RhCo3Pt2 [P-3m1], (10-10) surface, 9.2 Å film | r²SCAN | calculated VBM–CBM gap: 0.00 eV
ThCuAsO [P4/nmm] | r²SCAN | calculated VBM–CBM gap: 0.00 eV
Zr3CoAl3Sn2(10-10) surface [P-62m, #189], 12.1-Å-thick slab | HSEsol | calculated VBM–CBM gap: 0.00 eV
Mn2Pt5Zn [Pbam, #55] | HSE | calculated VBM–CBM gap: 0.00 eV